Simulation summary

| Crystal | Space group | Theory | Result | measured |
|---|---|---|---|---|
| RuSrO₃ | R3̄c | r2SCAN | Curie temperature 580 K; magnetic ordering temperature in the mean-field approximation 777 K; Curie–Weiss θ 777 K; spin wave (SW) bandwidth WSW 423 meV | RuSrO3 (perovskite, Pnma): Curie temperature 160 K, Curie-Weiss temperature 161 K (magnetic susceptibility) |
| Ca₃BCNCl₂ | Pnma | r2SCAN | B/G ratio 2.25; longitudinal speed of sound 6.09 km/s; transverse sound velocity 3.22 km/s; average speed of sound 3.59 km/s; Debye temperature 404 K; glass limit of κ_lat 0.99 W/m-K | - |